According to r2SCAN+rVV10, tetrakis(dimethylamido)zirconium adsorbed on clean copper (111) surface (supercell area of 0.88 nm²) (remark: crowded by its periodic images) has a change in the cell's dipole moment on adsorption (positive if its positive end points outward) of 0.76 e Å, a change in work function on adsorption of -1.56 eV, a zero-point correction to the adsorption energy of 0.06 eV and a harmonic entropy of adsorption (250 °C, 1 bar) of -280 J/(mol K). At the r2SCAN+rVV10 level, dicarbonyl(cyclopentadienyl)cobalt adsorbed on amorphous SiO2 with a methylated surface, used as a model of SiOCH, having 2.8 Si-CH3 and 1.4 OH per square nanometer (supercell area of 1.45 nm²) (remark: one patch of a glass that a learned potential made; the slab may have a lower form) shows a change in the cell's dipole moment on adsorption (positive if its positive end points outward) of 0.03 e Å, a zero-point correction to the adsorption energy of 0.03 eV and a harmonic entropy of adsorption (250 °C, 1 bar) of -183 J/(mol K). At the r2SCAN+rVV10 level, ethanol adsorbed on Cu2O(100) slab with 5.6 bridge-bonded OH per nm² (native Cu oxide model) (supercell area of 1.43 nm²) shows a change in the cell's dipole moment on adsorption (positive if its positive end points outward) of -0.01 e Å, a zero-point correction to the adsorption energy of 0.05 eV and a harmonic entropy of adsorption (250 °C, 1 bar) of -158 J/(mol K). At the r2SCAN+rVV10 level, HfI4 adsorbed on Si(100)-(2×1):H with one H per dimer atom (supercell area of 1.18 nm²) shows a change in the cell's dipole moment on adsorption (positive if its positive end points outward) of -0.03 e Å, a zero-point correction to the adsorption energy of 0.01 eV and a harmonic entropy of adsorption (250 °C, 1 bar) of -185 J/(mol K).